Crystal  Space group  System  Theory  Result
GaAlSb2  P-4m2  at 6 GPa  GW (G0W0 from PBEsol)  calculated direct band gap 1.314 eV
B3N2As  I-4m2  -  DFT (PBEsol)  average volume per atom 8.1 Å³ per atom
HI3Li4  Pm-3m  -  vdW-DF-cx  bulk modulus K 22 GPa
Al2BInN4  P-42m  +2% [001] uniaxial strain  DFT (PBEsol)  reciprocal of the direction-averaged inverse hole effective mass 0.534 m₀; isotropic shear modulus μ (Hill approximation) 115.8 GPa; aggregate Young's modulus Y (VRH) 292.1 GPa; elastic stiffness c11 303.9 GPa; elastic stiffness c12 169.2 GPa